| Crystal | Space group | System | Functional | Result |
|---|---|---|---|---|
| orthorhombic TaWCN | Pmm2, No. 25 | +3% uniaxial strain along [001], other dimensions held | PBE | avg. NN distance r$_{NN}$ 2.224 Å; minimum first-shell coordination distance d$_{min}$ of Ta 2.259 Å; distance from Ta to its farthest first-shell neighbor 2.291 Å |
| AgInSSe | R3m | - | PBEsol | ΔH$_f$ -0.35 eV/atom |
| rhombohedral TeSO$_6$ | R$\bar{3}$, No. 148 | - | TPSS | calculated direct gap E$_g$,dir 1.479 eV |
| K2Se | P63/mmc | at 0.5 GPa | WC | effective mass of electrons 0.25 m_0 |